DFT results

According to r²SCAN+rVV10, the etch step *Y + *OH + HF(g) + HF(g) → *Y-F + HF(g) + H2O(g) (HF turning OH into H2O, with a second HF as the proton's relay) on hydroxylated bixbyite Y2O3(111), with 3.1 bridging OH per nm² (1.94 nm² cell) (remark: the saddle covers only a later part of the step; the saddle may be that of another motion) has an Y-F separation at the saddle point (bond formed in the reaction) of 2.30 Å, a F-H separation at the saddle point (bond formed in the reaction) of 1.02 Å, an O-H separation at the saddle point (bond formed in the reaction) of 0.96 Å, a F-H distance at the transition state, a bond that the reaction breaks, shorter of two of 1.30 Å, a r‡(F-H), longer of two cleaved bonds of 3.54 Å and an O–Y separation at the saddle point (shortest of 3 bonds broken in the reaction) of 2.42 Å.

At the r²SCAN + T-matrix and Boltzmann transport level, a P_O center in monoclinic hafnium dioxide (threefold O site, charge +1, P relaxed off the site, like an interstitial beside a vacancy, no free-carrier scattering, 1e20 defects/cm³) (remark: this method missed its lab check on dopants that give free carriers; the host's anharmonic force constants fit less well than usual) shows an average defect scattering rate of 1.5 THz phonons from mass contrast alone of 0.0093 ns⁻¹, an average defect scattering rate of 2 THz phonons from mass contrast alone of 0.029 ns⁻¹, an average defect scattering rate of 3 THz phonons from mass contrast alone of 0.22 ns⁻¹, an average defect scattering rate of 4 THz phonons from mass contrast alone of 2.1 ns⁻¹, an average defect scattering rate of 6 THz phonons from mass contrast alone of 14 ns⁻¹ and an average defect scattering rate of 8 THz phonons from mass contrast alone of 27 ns⁻¹.